Relaxed structures from a DFT study of interstitial Cu at the As core of the perfect 60° dislocation in GaAs (F-43m)

They can include metastable forms and reference structures, such as a clean host or a free molecule. Learned potentials proposed many of the starting structures, and made any amorphous part.

The defect in the dipole's cell (As288CuGa288, charge +1), relaxed in r2SCAN:
577
Lattice="18.9511 -19.7375 -0.8986 22.6495 19.7375 0.508 0 0 16.0337" pbc="T T T"
As 24.826 -0.432 -0.238
As 23.027 -3.71 0.015
Ga 18.359 -2.89 0.015
Ga 25.33 -2.867 0.01
Ga 23.189 -6.172 0.142
As 20.637 -16.864 0.217
Ga 23.006 -16.017 0.208
As 23.181 -13.554 0.235
Ga 25.538 -12.75 0.238
As 25.604 -10.264 0.223
Ga 20.931 -9.457 0.228
Ga 27.947 -9.424 0.25
As 20.885 -6.997 0.174
As 27.962 -6.909 0.196
As 16.128 -3.771 0.155
As 30.346 -3.432 0.182
Ga 16.12 -16.042 0.276
As 16.274 -13.588 0.337
Ga 18.578 -12.751 0.274
As 18.629 -10.297 0.28
Ga 16.291 -6.213 0.256
Ga 30.306 -5.988 0.261
As 11.291 -0.656 0.282
Ga 14.076 -9.494 0.405
As 14.031 -7.072 0.421
As 11.787 -10.289 0.528
Ga 11.703 -3.082 0.48
Ga 32.885 -2.739 0.492
As 7.175 -7.039 0.743
Ga 9.491 -6.362 0.651
As 40.431 -0.441 0.671
As 33.505 -0.317 0.739
Ga 35.916 0.442 0.698
As 9.495 -3.968 0.794
As 36.458 2.866 0.844
Ga 5.18 -2.851 0.902
Ga 32.136 3.972 1.011
Ga 34.443 7.042 0.971
As 5.703 -0.425 1.1
Ga 1.199 0.438 1.058
As 8.758 2.782 1.12
As 29.9 3.114 1.144
Ga 11.231 3.587 1.114
As 32.129 6.361 1.067
As 14.444 -0.691 1.242
Ga 8.101 0.366 1.165
As 11.269 6.089 1.159
Ga 27.561 7.079 1.242
As 13.653 9.444 1.25
Ga 29.819 10.287 1.175
As 25.312 6.189 1.349
Ga 13.636 6.924 1.286
As 27.526 9.501 1.264
Ga 16 10.265 1.334
As 16.068 12.754 1.346
As 16.214 2.791 1.393
Ga 25.442 3.743 1.404
As 18.386 6.129 1.384
Ga 20.697 6.968 1.391
As 20.664 9.431 1.369
Ga 22.97 10.274 1.351
As 23.031 12.732 1.385
Ga 18.429 13.55 1.395
Ga 25.336 13.587 1.351
As 25.514 16.042 1.435
As 23.206 2.858 1.489
Ga 18.529 3.661 1.458
As 18.629 16.015 1.46
Ga 21.003 16.858 1.472
As 21.368 -0.448 1.738
Ga 16.622 0.345 1.656
Ga 23.622 0.42 1.721
As 28.278 -0.357 1.764
As 19.535 -3.727 2.041
Ga 21.808 -2.886 1.991
As 26.611 -3.652 2.057
Ga 28.956 -2.768 2.114
Ga 30.27 0.906 2.064
Ga 19.529 -16.027 2.23
Ga 22.031 -12.733 2.242
As 22.093 -10.269 2.233
Ga 24.421 -9.447 2.219
As 24.394 -6.974 2.161
Ga 19.711 -6.181 2.173
Ga 26.719 -6.131 2.177
Ga 14.984 -2.991 2.181
As 17.196 -16.888 2.268
As 19.706 -13.571 2.271
As 29.111 -10.306 2.269
Ga 17.491 -9.48 2.291
As 17.439 -7.038 2.255
As 31.48 -6.888 2.294
Ga 15.18 -12.739 2.357
As 15.204 -10.306 2.393
Ga 12.881 -6.311 2.449
Ga 33.859 -6.126 2.446
Ga 12.414 0.348 2.419
As 12.79 -3.897 2.461
As 34.022 -3.641 2.502
Ga 10.637 -9.53 2.557
As 10.616 -7.13 2.628
Ga 36.459 -2.867 2.571
As 36.974 -0.436 2.691
Ga 39.355 0.416 2.685
Ga 6.075 -6.214 2.772
Ga 8.46 -3.111 2.845
Ga 32.571 0.73 2.787
As 6.16 -3.782 2.88
Ga 35.459 3.787 2.869
As 33.168 3.087 2.984
As 35.536 6.209 2.954
As 2.268 -0.417 3.061
Ga 4.636 0.446 3.1
As 12.522 2.756 3.059
As 5.179 2.873 3.111
Ga 7.608 3.648 3.132
As 7.741 6.13 3.148
Ga 30.992 7.114 3.095
As 9.01 -0.744 3.167
Ga 28.757 3.906 3.165
As 28.714 6.313 3.229
Ga 10.118 6.908 3.193
As 30.963 9.516 3.158
Ga 12.486 10.318 3.237
Ga 14.937 3.566 3.337
As 14.842 6.072 3.314
As 17.167 9.418 3.345
As 24.11 9.45 3.347
Ga 26.392 10.302 3.284
As 26.428 12.738 3.338
As 26.594 2.914 3.414
As 21.873 6.15 3.399
Ga 17.18 6.933 3.374
Ga 24.154 7.001 3.356
Ga 19.5 10.246 3.373
As 19.571 12.715 3.396
Ga 21.901 13.555 3.398
Cu 14.273 -0.853 3.529
As 19.749 2.84 3.49
Ga 22.026 3.695 3.474
As 22.102 16.015 3.467
Ga 24.436 16.885 3.454
As 17.892 -0.47 3.713
Ga 20.153 0.394 3.695
Ga 27.047 0.499 3.714
As 24.828 -0.433 3.768
As 23.026 -3.709 4.024
Ga 18.355 -2.9 4.029
Ga 25.329 -2.867 4.017
As 20.635 -16.862 4.227
Ga 23.006 -16.018 4.222
As 23.179 -13.554 4.245
As 25.603 -10.266 4.231
Ga 20.928 -9.457 4.237
As 20.883 -6.998 4.184
As 27.961 -6.914 4.202
Ga 23.187 -6.171 4.151
As 16.142 -3.818 4.198
As 30.344 -3.434 4.189
Ga 16.118 -16.042 4.285
As 16.272 -13.588 4.348
Ga 18.576 -12.752 4.284
Ga 25.538 -12.753 4.25
As 18.628 -10.299 4.291
Ga 27.949 -9.431 4.257
Ga 16.296 -6.245 4.272
Ga 30.304 -5.99 4.267
As 11.207 -0.576 4.296
Ga 14.073 -9.5 4.416
As 14.028 -7.081 4.434
As 11.784 -10.293 4.538
Ga 11.691 -2.982 4.451
Ga 32.884 -2.74 4.5
Ga 9.491 -6.358 4.661
As 40.429 -0.442 4.682
As 33.504 -0.318 4.747
Ga 35.915 0.442 4.707
As 7.176 -7.039 4.751
As 9.515 -3.967 4.797
Ga 5.171 -2.859 4.909
As 36.456 2.866 4.853
Ga 32.134 3.97 5.02
Ga 34.441 7.039 4.981
As 5.697 -0.437 5.106
Ga 8.102 0.345 5.124
Ga 1.197 0.439 5.071
As 8.775 2.749 5.13
As 32.127 6.359 5.076
As 29.898 3.112 5.153
Ga 11.295 3.409 5.151
As 11.299 5.978 5.195
Ga 29.818 10.287 5.184
Ga 13.635 6.903 5.296
Ga 27.56 7.078 5.25
As 13.653 9.43 5.257
As 27.526 9.5 5.271
Ga 15.999 10.259 5.34
As 16.218 2.781 5.411
Ga 25.44 3.743 5.411
As 18.389 6.13 5.392
As 25.311 6.188 5.356
Ga 20.699 6.969 5.397
As 20.664 9.431 5.377
Ga 22.97 10.273 5.358
As 16.066 12.749 5.353
As 23.029 12.731 5.393
Ga 18.428 13.548 5.403
Ga 25.333 13.584 5.359
As 25.507 16.037 5.443
As 23.204 2.858 5.494
Ga 18.525 3.661 5.461
As 18.628 16.014 5.469
Ga 21.003 16.858 5.482
As 21.371 -0.447 5.745
Ga 16.734 0.345 5.716
Ga 23.624 0.42 5.726
As 14.59 -0.727 5.763
As 28.276 -0.357 5.772
Ga 21.811 -2.884 6.002
As 19.541 -3.729 6.053
As 26.61 -3.651 6.064
Ga 28.955 -2.768 6.121
Ga 30.269 0.906 6.073
Ga 19.527 -16.027 6.239
As 22.092 -10.268 6.242
Ga 24.419 -9.447 6.226
As 24.393 -6.973 6.168
Ga 19.712 -6.183 6.184
Ga 26.718 -6.128 6.181
As 17.194 -16.888 6.276
As 19.704 -13.571 6.28
Ga 22.029 -12.732 6.25
As 29.115 -10.319 6.27
Ga 17.492 -9.486 6.307
As 17.442 -7.046 6.277
As 31.48 -6.889 6.3
Ga 15.027 -3.053 6.254
Ga 15.178 -12.739 6.368
As 15.202 -10.305 6.406
Ga 12.871 -6.277 6.446
As 12.781 -3.864 6.437
Ga 33.859 -6.126 6.452
As 34.022 -3.641 6.51
Ga 10.637 -9.527 6.566
As 10.616 -7.128 6.638
Ga 36.459 -2.867 6.579
As 36.973 -0.435 6.7
Ga 39.354 0.416 6.695
Ga 6.079 -6.207 6.778
Ga 8.47 -3.091 6.834
Ga 32.57 0.73 6.796
As 6.17 -3.774 6.884
Ga 35.458 3.787 6.878
As 33.167 3.086 6.993
As 35.535 6.209 6.964
As 9.056 -0.724 7.138
As 2.273 -0.416 7.071
Ga 4.645 0.443 7.109
As 5.189 2.87 7.118
Ga 7.627 3.634 7.14
Ga 30.992 7.115 7.103
As 12.65 2.698 7.199
Ga 28.756 3.906 7.173
As 7.748 6.121 7.153
As 28.713 6.313 7.238
Ga 10.131 6.886 7.186
As 30.963 9.517 7.167
Ga 12.486 10.316 7.24
As 14.869 6.108 7.324
Ga 26.395 10.306 7.291
As 26.431 12.742 7.346
Ga 13.107 0.236 7.386
As 26.593 2.915 7.422
Ga 14.98 3.62 7.367
As 21.878 6.157 7.407
Ga 17.199 6.956 7.382
Ga 24.158 7.005 7.363
As 17.178 9.434 7.354
As 24.113 9.454 7.355
Ga 19.508 10.256 7.381
As 19.576 12.723 7.404
Ga 21.906 13.559 7.407
As 19.758 2.847 7.497
Ga 22.032 3.702 7.481
As 22.106 16.018 7.477
Ga 24.441 16.887 7.465
Ga 20.206 0.408 7.726
Ga 27.045 0.499 7.723
As 17.966 -0.46 7.754
As 24.825 -0.431 7.779
As 23.029 -3.708 8.034
Ga 18.379 -2.894 8.046
Ga 25.331 -2.865 8.026
As 20.636 -16.863 8.234
Ga 23.007 -16.019 8.224
As 23.18 -13.554 8.25
As 25.604 -10.266 8.234
Ga 20.929 -9.456 8.247
As 20.884 -6.996 8.195
As 27.96 -6.909 8.204
Ga 23.188 -6.171 8.16
As 16.174 -3.835 8.234
As 30.344 -3.433 8.196
Ga 16.117 -16.042 8.294
Ga 18.576 -12.752 8.295
Ga 25.539 -12.754 8.25
As 18.629 -10.3 8.306
Ga 27.948 -9.424 8.251
Ga 16.301 -6.26 8.3
Ga 30.305 -5.989 8.272
As 16.272 -13.589 8.357
Ga 14.068 -9.485 8.424
As 14.019 -7.061 8.436
As 11.152 -0.654 8.426
As 11.784 -10.289 8.548
Ga 11.668 -3.031 8.451
Ga 32.884 -2.74 8.507
Ga 9.479 -6.363 8.668
As 40.432 -0.44 8.691
Ga 35.915 0.442 8.715
As 7.168 -7.044 8.76
As 9.487 -3.976 8.797
As 33.503 -0.318 8.756
Ga 5.185 -2.852 8.914
As 36.456 2.865 8.862
Ga 32.134 3.972 9.029
Ga 34.441 7.042 8.99
As 5.726 -0.434 9.111
Ga 1.201 0.439 9.08
Ga 8.149 0.354 9.118
As 8.814 2.763 9.138
As 32.128 6.361 9.084
As 29.898 3.115 9.162
Ga 11.35 3.461 9.182
As 11.307 6.011 9.209
Ga 29.816 10.284 9.193
Ga 13.646 6.926 9.301
Ga 27.56 7.078 9.259
As 13.657 9.446 9.265
As 27.524 9.499 9.28
Ga 16.004 10.269 9.349
As 16.249 2.827 9.427
Ga 25.442 3.745 9.42
As 18.402 6.148 9.401
As 25.311 6.19 9.365
Ga 20.71 6.98 9.407
As 20.671 9.441 9.386
Ga 22.977 10.28 9.368
As 23.036 12.737 9.402
As 16.069 12.757 9.362
Ga 18.431 13.553 9.411
Ga 25.34 13.589 9.367
As 14.483 -0.57 9.471
As 23.206 2.86 9.504
Ga 18.553 3.683 9.475
As 18.63 16.017 9.478
As 25.519 16.041 9.452
Ga 21.005 16.86 9.492
Ga 16.699 0.382 9.669
Ga 23.637 0.425 9.748
As 21.388 -0.445 9.774
As 28.278 -0.355 9.781
Ga 21.821 -2.884 10.016
As 19.55 -3.724 10.072
As 26.613 -3.65 10.072
Ga 28.958 -2.767 10.129
Ga 30.27 0.908 10.081
Ga 19.528 -16.028 10.246
As 22.094 -10.269 10.249
Ga 24.421 -9.447 10.231
As 24.396 -6.973 10.176
Ga 19.716 -6.18 10.196
Ga 26.72 -6.127 10.187
Ga 14.956 -2.934 10.151
As 17.195 -16.889 10.284
As 19.706 -13.572 10.289
Ga 22.031 -12.732 10.256
As 29.109 -10.286 10.269
Ga 17.494 -9.486 10.323
As 17.447 -7.046 10.299
As 31.482 -6.881 10.308
Ga 15.178 -12.735 10.375
As 15.202 -10.3 10.41
Ga 12.881 -6.265 10.46
Ga 33.861 -6.122 10.462
As 12.764 -3.844 10.451
As 34.023 -3.638 10.519
Ga 10.641 -9.516 10.575
As 10.621 -7.113 10.644
Ga 36.46 -2.865 10.588
As 36.973 -0.434 10.708
Ga 39.355 0.416 10.703
Ga 6.09 -6.191 10.788
Ga 8.501 -3.058 10.846
Ga 32.57 0.731 10.804
As 6.194 -3.752 10.894
Ga 35.459 3.787 10.887
As 33.167 3.087 11.001
As 35.536 6.21 10.972
As 2.285 -0.415 11.077
Ga 4.661 0.445 11.109
As 5.191 2.874 11.12
Ga 7.626 3.64 11.131
Ga 30.995 7.12 11.113
As 9.087 -0.67 11.19
As 12.656 2.737 11.229
Ga 28.758 3.91 11.183
As 7.746 6.129 11.154
As 28.716 6.317 11.247
Ga 10.114 6.938 11.172
As 30.967 9.523 11.175
Ga 12.488 10.328 11.246
Ga 13.25 0.28 11.323
As 14.876 6.134 11.332
Ga 26.4 10.313 11.301
As 26.595 2.916 11.431
Ga 14.983 3.653 11.373
As 21.881 6.16 11.418
Ga 17.208 6.969 11.39
Ga 24.161 7.009 11.374
As 17.182 9.445 11.363
As 24.118 9.459 11.365
Ga 19.513 10.263 11.389
As 19.58 12.728 11.413
As 26.441 12.752 11.356
Ga 21.91 13.563 11.415
As 19.762 2.855 11.511
Ga 22.038 3.704 11.493
As 22.111 16.021 11.485
Ga 24.447 16.889 11.471
As 17.899 -0.449 11.74
Ga 20.163 0.41 11.722
Ga 27.053 0.502 11.736
As 24.835 -0.432 11.793
As 23.035 -3.71 12.046
Ga 18.356 -2.882 12.045
Ga 25.337 -2.867 12.038
As 20.637 -16.863 12.24
Ga 23.006 -16.017 12.227
As 25.604 -10.262 12.242
As 20.889 -6.998 12.203
As 27.96 -6.901 12.213
Ga 23.193 -6.172 12.169
As 16.119 -3.753 12.176
As 30.345 -3.43 12.206
Ga 16.118 -16.041 12.302
As 23.18 -13.553 12.257
Ga 18.579 -12.755 12.304
Ga 25.537 -12.75 12.254
As 18.634 -10.304 12.315
Ga 20.933 -9.458 12.255
Ga 27.944 -9.412 12.26
Ga 16.283 -6.2 12.287
Ga 30.307 -5.985 12.283
As 16.274 -13.588 12.363
Ga 14.074 -9.486 12.43
As 14.025 -7.06 12.442
As 11.292 -0.626 12.374
Ga 11.681 -3.04 12.496
Ga 32.884 -2.738 12.517
As 11.787 -10.286 12.554
Ga 9.488 -6.352 12.676
As 40.433 -0.44 12.697
Ga 35.915 0.442 12.724
As 7.176 -7.035 12.769
As 9.49 -3.957 12.816
As 33.504 -0.317 12.764
Ga 5.193 -2.845 12.922
As 36.457 2.866 12.87
Ga 32.136 3.973 13.037
Ga 34.443 7.044 12.998
As 5.734 -0.424 13.122
Ga 1.203 0.439 13.084
As 8.797 2.793 13.144
Ga 11.298 3.587 13.14
As 32.129 6.362 13.093
Ga 8.151 0.378 13.162
As 29.899 3.115 13.17
As 11.283 6.093 13.19
Ga 29.82 10.291 13.201
Ga 13.645 6.941 13.307
Ga 27.561 7.082 13.268
As 13.658 9.457 13.274
As 27.528 9.504 13.29
As 16.245 2.842 13.429
Ga 25.443 3.745 13.43
As 18.401 6.152 13.411
As 25.313 6.191 13.374
Ga 20.71 6.982 13.417
As 20.672 9.442 13.395
Ga 16.006 10.273 13.358
Ga 22.977 10.281 13.376
As 23.038 12.738 13.41
As 16.071 12.76 13.371
Ga 18.432 13.554 13.42
Ga 25.342 13.592 13.376
As 14.469 -0.548 13.473
As 23.207 2.86 13.515
Ga 18.556 3.69 13.489
As 18.631 16.018 13.486
As 25.525 16.045 13.46
Ga 21.006 16.86 13.499
Ga 16.691 0.412 13.695
Ga 23.625 0.422 13.748
As 21.369 -0.445 13.766
As 28.281 -0.355 13.792
Ga 21.81 -2.884 14.017
As 19.537 -3.724 14.066
As 26.615 -3.651 14.085
Ga 28.959 -2.767 14.14
Ga 30.271 0.909 14.094
Ga 24.423 -9.448 14.242
As 24.398 -6.974 14.186
Ga 19.712 -6.179 14.198
Ga 26.722 -6.13 14.201
Ga 14.956 -2.925 14.168
As 17.196 -16.888 14.292
Ga 19.53 -16.029 14.255
As 19.709 -13.574 14.298
Ga 22.033 -12.733 14.266
As 22.096 -10.27 14.259
As 29.105 -10.273 14.28
Ga 17.49 -9.473 14.318
As 17.436 -7.026 14.282
As 31.482 -6.88 14.319
Ga 15.181 -12.737 14.382
As 15.204 -10.302 14.417
Ga 12.889 -6.287 14.471
Ga 33.861 -6.122 14.471
As 12.781 -3.864 14.472
As 34.023 -3.637 14.528
Ga 10.642 -9.519 14.582
Ga 36.46 -2.866 14.596
Ga 12.584 0.402 14.623
As 10.623 -7.116 14.651
As 36.974 -0.435 14.716
Ga 39.355 0.416 14.71
Ga 6.086 -6.198 14.798
Ga 32.573 0.732 14.813
As 6.18 -3.76 14.907
Ga 8.484 -3.074 14.869
Ga 35.46 3.788 14.894
As 33.169 3.088 15.01
As 35.538 6.211 14.979
As 2.28 -0.415 15.083
Ga 4.652 0.448 15.115
As 12.534 2.817 15.145
As 5.182 2.878 15.128
Ga 7.608 3.653 15.14
Ga 30.995 7.119 15.12
As 9.027 -0.687 15.23
Ga 28.758 3.909 15.191
As 7.738 6.139 15.165
Ga 10.1 6.958 15.185
As 30.967 9.523 15.183
As 14.849 6.1 15.34
As 28.716 6.316 15.255
Ga 12.488 10.33 15.259
Ga 26.397 10.31 15.31
As 26.595 2.916 15.44
Ga 14.95 3.604 15.37
As 21.878 6.157 15.427
Ga 17.189 6.947 15.4
Ga 24.158 7.007 15.382
As 17.172 9.429 15.372
As 24.115 9.457 15.373
Ga 19.505 10.253 15.399
As 19.575 12.721 15.422
As 26.437 12.748 15.365
Ga 21.906 13.559 15.423
As 19.758 2.849 15.52
Ga 22.034 3.701 15.503
As 22.108 16.018 15.492
Ga 24.443 16.888 15.478
As 17.901 -0.456 15.746
Ga 20.163 0.403 15.726
Ga 27.046 0.5 15.741
